| Formula | Symmetry | Method | Refractive index at long wavelengths | Electronic permittivity | Refractive index at 589 nm | Abbe number | Onset of direct absorption at 1 per μm [eV] | Calculated onset above band gap [eV] |
|---|---|---|---|---|---|---|---|---|
| NaLuRuH6 | F-43m | r2SCAN shifted to the HSE06 gap | 2.22 | 4.93 | 2.29 | 26 | 4.15 | 0.10 |